Formula	Symmetry	Case	Theory	Result
TiGeO4	Cmmm	(010) surface	HSE06, as a correction to r²SCAN+rVV10	HSE06 ionization potential 8.62 eV; depth of the HSE06 conduction band edge below the vacuum level at the most stable surface 5.72 eV
iron orthosilicate olivine	-	-	r²SCAN+U	Js 0.00 T; energy of the lowest non-ferromagnetic order relative to the ferromagnetic state -15 meV per magnetic atom
TiTa2V2O10	P-421m	-	HSE06	heat of formation -2.96 eV per atom
Tl2SiO5 (101) surface	Pnnm	-	r2SCAN	valence band maximum below the vacuum level 7.16 eV
Fe6CoZn	P4/mmm	-	r2SCAN	volume per atom 11.8 Å^3/atom
V7Hg2	I4/mmm	-	r2SCAN	theoretical energy band gap 0.00 eV
BaThCuZnSi2	P21/m	-	r2SCAN	heat of formation -0.51 eV per atom
RbYSeS (10-17) surface	R3m	-	r²SCAN+rVV10	surface energy σ 0.55 J/m²
Cu16RuSi7O24	P1	-	B3LYP	heat of formation -1.59 eV per atom
Te15SeO48	R-3	-	r²SCANh	volume per atom 11.3 Å^3/atom
In2P3N7	P-421m	-	r2SCAN	theoretical density 5.37 g/cm3; energy relative to the most stable decomposition products 25 meV/atom; E_coh per atom 4.45 eV per atom
RaGeSi5N8	Pmn21	substitutional B impurity at the Si site (B_Si)	r²SCAN, against HSE06's band edges	donor energy level below the bottom of the conduction band 3.47 eV; distance of the deepest charge transition level from the closer band edge 1.71 eV; EA − EV 1.71 eV
Rb2LiVSe4	Fddd	-	r²SCAN+rVV10	heat of formation -1.24 eV per atom
CuMgAlO3 (11-20) surface	R3m	-	r2SCAN	valence band maximum below the vacuum level 3.76 eV
Sc3CSe2	P-3m1	-	r2SCAN	total magnetic moment per atom 0.00 Bohr magnetons per atom
In8Ga3AlAs12	P1	(-331) surface	r2SCAN	surface energy σ 0.62 J/m²
KPaO3	Pm-3m	-	r2SCAN	total magnetic moment per atom 0.00 Bohr magnetons per atom
ZrCl3	C2/m	-	r²SCAN+rVV10	maximum local magnetic moment 0.25 Bohr magnetons; Js 0.00 T
InAlS2	I4/mcm	-	r²SCAN+rVV10	volume per atom 22.7 Å^3/atom
Ba3Ir4Zn4	I-43m	-	r2SCAN	total magnetic moment per atom 0.00 Bohr magnetons per atom
half-Heusler hafnium nickel tin (110) surface	-	nonmagnetic calculation	r2SCAN	surface energy σ 2.11 J/m²
CaRuO4	Pbcn	-	HSE06	theoretical Eg (direct) 2.16 eV
Co5GaSb2	P63mc	-	r2SCAN	heat of formation 0.11 eV per atom
CuP3	I-42d	-	r2SCAN	bulk modulus B 102 GPa